Simulation summary

Within HSE06 hybrid DFT, monoclinic BaSi₂TeO₈ (C2/m, No. 12) is found to have a unit-cell parameter a of 8.141 Å, a lattice constant b of 5.249 Å and a lattice constant c of 8.028 Å.
monoclinic Pb₃Sn₃S₄Te₂ (Cm, No. 8) was studied in DFT (PBEsol), where its unit-cell parameter a equals 7.359 Å, its lattice constant b equals 4.248 Å, its lattice constant c equals 20.72 Å, its mass density equals 6.980 g/cm3, its average nearest-neighbour interatomic distance equals 2.936 Å and its mean interatomic distance between tellurium and its 6 nearest neighbouring atoms equals 3.132 Å.
Within r2SCAN meta-GGA, Ga3PSb2 (Pmm2) is found to have a unit-cell parameter a of 4.176 Å, a lattice constant b of 12.54 Å and a lattice constant c of 5.890 Å.
Cu_Ni in tetragonal Zr₂Ir₂CoNiAl₂ (P4̄m2, No. 115) (1 in 4) was studied in r2SCAN meta-GGA, where its unit-cell parameter a equals 4.410 Å, its lattice constant c equals 6.247 Å, its ⟨d_NN⟩ (dopant site, 8-fold coordination) equals 2.715 Å and its relative variation of the volume per atom equals 0.381 %.
Within r2SCAN meta-GGA, Ir_Pt in cubic Pt₂Al (Fm3̄m, No. 225) (1 in 16) is found to have a unit-cell parameter a of 5.771 Å, a ⟨d_NN⟩ (dopant site, 4-fold coordination) of 2.476 Å and a relative variation of the volume per atom of -0.268 %.
tetragonal WCo₂Ni (P4/mmm, No. 123) was studied in r2SCAN meta-GGA, where its unit-cell parameter a equals 3.622 Å and its lattice constant c equals 3.469 Å.
Ge substituting for Ga (site 2 of 2) in In2GaN3 (R3) (1 in 8) was studied in r2SCAN meta-GGA, where its unit-cell parameter a equals 5.930 Å, its lattice constant c equals 16.72 Å, its ⟨d_NN⟩ (dopant site, 4-fold coordination) equals 1.916 Å and its relative variation of the volume per atom equals 0.343 %.
S substituting for O (site 1 of 2) in BaSr5O6 (C2/m) (1 in 18) was studied in r2SCAN meta-GGA, where its unit-cell parameter a equals 6.499 Å, its lattice constant b equals 11.22 Å, its lattice constant c equals 6.488 Å, its ⟨d_NN⟩ (dopant site, 6-fold coordination) equals 2.820 Å and its relative variation of the volume per atom equals 3.474 %.
trigonal In₄Ga₂As₃Sb₃ (P3m1, No. 156) was studied in r2SCAN meta-GGA, where its unit-cell parameter a equals 4.382 Å and its lattice constant c equals 21.58 Å.
La8Ge5Sn (I-4) was studied in r2SCAN meta-GGA, where its unit-cell parameter a equals 9.478 Å and its lattice constant c equals 9.466 Å.
Fe_Ir in tetragonal VIr (1 in 16) was studied in r2SCAN meta-GGA, where its unit-cell parameter a equals 2.736 Å, its lattice constant c equals 3.613 Å, its ⟨d_NN⟩ (dopant site, 12-fold coordination) equals 2.615 Å and its relative variation of the volume per atom equals -0.834 %.
Within r2SCAN+D3(BJ), Sc_Mo (site 1 of 2) in trigonal TiMo₂VS₈ (P3m1, No. 156) (1 in 6) is found to have a unit-cell parameter a of 3.249 Å, a lattice constant c of 24.15 Å, a ⟨d_NN⟩ (dopant site, 6-fold coordination) of 2.528 Å and a relative variation of the volume per atom of 1.787 %.
Within DFT (PBEsol), PbSn2S2Se (Cmc21) is found to have a unit-cell parameter a of 17.57 Å, a lattice constant b of 5.972 Å, a lattice constant c of 5.944 Å, a mass density of 6.258 g/cm3, an average nearest-neighbour interatomic distance of 2.776 Å and a shortest interatomic distance of 2.700 Å.
Within r2SCAN meta-GGA, Zn_Ge in L12 Ni₃Ge (1 in 8) is found to have a unit-cell parameter a of 3.532 Å, a ⟨d_NN⟩ (dopant site, 12-fold coordination) of 2.506 Å and a relative variation of the volume per atom of -0.067 %.
Within r2SCAN meta-GGA, tetragonal Sc₅Au₄In (P4/mmm, No. 123) is found to have a unit-cell parameter a of 3.386 Å and a lattice constant c of 17.45 Å.
tetragonal CaCoNiGe₂ (I4̄m2, No. 119) was studied in r2SCAN meta-GGA, where its unit-cell parameter a equals 4.025 Å and its lattice constant c equals 10.07 Å.
Ta2Nb2VN5 (P-6m2) was studied in r2SCAN meta-GGA, where its unit-cell parameter a equals 2.913 Å and its lattice constant c equals 14.16 Å.
Within r2SCAN meta-GGA, tetragonal VPt₁₄Ni (P4/mmm, No. 123) is found to have a unit-cell parameter a of 5.499 Å and a lattice constant c of 7.881 Å.
Within HSE06 hybrid DFT, tetragonal Mg₂SnSiAs₄ (I4̄, No. 82) is found to have a unit-cell parameter a of 5.998 Å, a lattice constant c of 11.34 Å, a mass density of 4.030 g/cm3, an average nearest-neighbour interatomic distance of 2.458 Å and a shortest interatomic distance of 2.360 Å.
Within HSE06 hybrid DFT, Rb4Ag2As2SeS7 (P1) (middle pair) is found to have a unit-cell parameter a of 7.847 Å, a lattice constant b of 11.31 Å, a lattice constant c of 11.64 Å and a shortest Se–Se distance of 4.087 Å.
Within DFT (PBEsol), In_Al in hexagonal PuCoAl (P6̄2m, No. 189) (16.7% In) (remark: doubtful) is found to have a unit-cell parameter a of 6.661 Å, a lattice constant c of 3.950 Å, a ⟨d_NN⟩ (dopant site, 12-fold coordination) of 2.928 Å and a relative variation of the volume per atom of 2.604 %.
Within DFT (PBEsol), a film with its surfaces parallel to the (112̄0) planes of FrLuSe₂ (about 8 Å thick (on the ordered crystal's own axes)) is found to have a unit-cell parameter a of 7.141 Å, a lattice constant b of 8.692 Å, an average nearest-neighbour interatomic distance of 2.919 Å and a geometric thickness (center to center of the outermost atoms) of 7.165 Å.
Within HSE06 hybrid DFT, rhombohedral K₂Na₂HgAs₂ (R3̄m, No. 166) is found to have a unit-cell parameter a of 5.370 Å, a lattice constant c of 28.57 Å, a mass density of 3.315 g/cm3, an average nearest-neighbour interatomic distance of 2.915 Å and a shortest interatomic distance of 2.480 Å.
W_Ni in L12 Ni₃Fe (1 in 24) was studied in DFT (PBEsol), where its unit-cell parameter a equals 3.505 Å, its ⟨d_NN⟩ (dopant site, 12-fold coordination) equals 2.514 Å and its relative variation of the volume per atom equals 1.418 %.